Compound, Symmetry, Method, Result
VMn2Fe, "Fm-3m, #225", OFR2, maximum atomic magnetic moment μ_max 1.92 μ_B; magnetisation μ0M 0.94 T; Fermi-level spin polarization magnitude 58 %
CoV2Se4, C2/m, r²SCAN, K0 71 GPa
Zn2MnO3, Cc, "r²SCAN+U, an upper bound", potential well depth ΔE of the polar state 39.5 meV/atom; polarisation switching energy barrier Eb 39.5 meV/atom
CdZn2Te3, "Cc, #9", HSE, calculated direct band gap 1.94 eV